Computed values

[PBEsol+DMFT at 600 K with a fixed double counting, paramagnetic] Nb4FeP (space group P4/nbm), double counting: fixed, bands: pbesol, kelvin: 600: Eg (DMFT, paramagnetic) = 0.0 eV, DMFT mass enhancement = 1.19, γ_DMFT per f.u. = 10.9 mJ/(mol K²), largest PM-state long-lived site magnetic moment along one axis calculated with DMFT = 0.27 Bohr magnetons, highest DMFT-calculated instantaneous local moment along the quantization axis = 1.82 Bohr magnetons
[r2SCAN] Cu₃Be (space group P4/mmm, no. 123), (103) surface: specific surface energy = 1.88 J/m²
[r2SCAN+rVV10] SnI2Cl2 (space group C2/c): ΔEf = -0.79 eV per atom
[r2SCAN] Na₄LiH₅ (space group Immm, no. 71): ΔEf = -0.30 eV per atom
[r2SCAN+rVV10] Cd₂Ge₂AsP₃ (space group C2, no. 5): calculated band gap = 1.01 eV
[the RPA on the bulk modulus (on r2SCAN's orbitals)] Sc₅SbSe₄ (space group R3̄m, no. 166): RPA bulk modulus = 80.6 GPa
[r2SCAN with the RPA's correction] alpha-aluminum oxide (space group R3̄c, no. 167), neutral O-site vacancy: RPA-corrected E_f(VX) for the most electronegative element X = 7.54 eV
[r2SCAN+rVV10] Hg₂ZnTeS₂ (space group Cmc2₁, no. 36), (310) surface: specific surface energy = 0.37 J/m²